Simulation summary

When the gas-phase ligand exchange RhH(CO)4 + SiH3N(CH3)2 → Rh(N(CH3)2)(CO)4 + SiH4 is calculated with ωB97X-D3(BJ), the bond length r(Rh–H) (reactant 1, reacting bond) is 1.58 angstrom, the Mayer bond order (MBO) of the reactive Rh–H bond in the first reactant is 0.78, the Hirshfeld charge q_Rh in reactant 1 is 0.16 e, the length of the reacting Si–N bond in the second reactant is 1.72 angstrom, the Mayer bond order of the reacting Si-N bond in the second reactant is 1.11 and the Hirshfeld partial charge on the Si atom of the second reactant is 0.34 e.